DFT results

| crystal | case | method | remark | result |
|---|---|---|---|---|
| AlN(10-10) with one OH on each surface Al atom and one H on each surface N atom | surface N atom (bonded to 4 Al; 2.6 Å below the surface's top heavy atom; one of 6 alike) | HSE06 ΔSCF on r2SCAN+rVV10 geometries | its lab check passed, but had no case like this; the surface is metastable, as it has a lower form | nitrogen 1s ionisation energy referred to the vacuum level and calibrated against one measured line 401.98 eV; ΔBE(N 1s) vs. the substrate peak 0.08 eV |
| fluorinated monoclinic HfO2(-111), with 18.3 F per nm² | N atom (bonded to 2 H and C, and to Hf of the surface; donating 2 H bonds to F) of intact adsorbed aniline, coverage 0.76 per nm² | HSE06 ΔSCF on r2SCAN+rVV10 geometries | its lab check passed, but had no case like this; the surface is metastable, as it has a lower form; a bond of the surface opens | N 1s XPS peak position on a binding-energy scale zeroed at the adsorbate-free surface's vacuum level and calibrated with one measured line 406.99 eV |